Computed values

crystal & system & theory & remark & result \\
\hline
freestanding polar orthorhombic (Pmn2_1) HfO$_{2}$ (011) slab with 5 cation layers & Miller indices based on a 3.4 × 5.1 × 3.8 Å unit cell, unpassivated, surfaces named according to the polarization before relaxation & one-shot HSE06 on r2SCAN+rVV10 orbitals and geometries & not checked against measurements; the film left that phase as it relaxed, and what it became depends on the search; the k-mesh can miss a band edge & ionization energy (IE) of the surface toward which the polarization points 7.53 eV; ionization energy of the negative polar surface 7.53 eV; E$_{ea}$ (positively polarised face) 2.06 eV; E$_{vac}$ − E$_{CBM}$ at the negative polar face 2.06 eV; theoretical band gap E$_{g}$ (counting any surface states) 5.47 eV \\
free-standing (101) slab of polar orthorhombic (Pca21) ZrO$_{2}$ with 4 cation layers & polar direction c, 37 Å² surface cell with 1 F⁻ attached to the positive face and 1 O exchanged for F on the negative face & HSE06 on r2SCAN+rVV10 geometries & not checked against measurements; the k-mesh can miss a band edge & ionization energy (IE) of the surface toward which the polarization points 7.57 eV; ionization energy of the negative polar surface 8.28 eV; E$_{ea}$ (positively polarised face) 2.40 eV; E$_{vac}$ − E$_{CBM}$ at the negative polar face 3.10 eV; theoretical band gap E$_{g}$ (counting any surface states) 5.17 eV \\
free-standing (011) slab of polar orthorhombic (Pca21) Hf$_{0.5}$Zr$_{0.5}$O$_{2}$ with 8 cation layers & polar axis c, Hf and Zr in alternate planes, with 1 × (O replaced by N on the positive face and H⁺ added on the negative face) per 37 Å² cell & one-shot HSE06 on r2SCAN+rVV10 orbitals and geometries & this method missed its lab check; sensitive to the arrangement of H; the k-mesh can miss a band edge & bulk-based ionization potential (IP) of the positive polar face 7.14 eV; bulk-based ionization potential (IP) of the negative polar face 6.87 eV \\
freestanding (01-12)-oriented α-Ga$_{2}$O$_{3}$ (corundum structure, R-3c) film 3 cation layers thick & hkl relative to a 5.0 Å × 5.0 Å × 13.4 Å cell, unpassivated & r2SCAN+rVV10 & not checked against measurements; the k-mesh can miss a band edge & higher of the two faces' vacuum levels minus the valence band edge energy 7.62 eV; IP (surface with the lower vacuum level) 6.23 eV; electron affinity E$_{ea}$ of the termination with the higher vacuum energy 5.21 eV; electron affinity χ at the face with the lower vacuum level 3.82 eV; theoretical band gap E$_{g}$ (counting any surface states) 2.41 eV \\
unsupported (101) slab of rutile TiO$_{2}$ (space group P42/mnm) containing 7 cation layers & pristine surface & one-shot HSE06 on r2SCAN+rVV10 orbitals and geometries & not checked against measurements; the k-mesh can miss a band edge & ionisation energy I (mean of top and bottom faces) 7.62 eV \\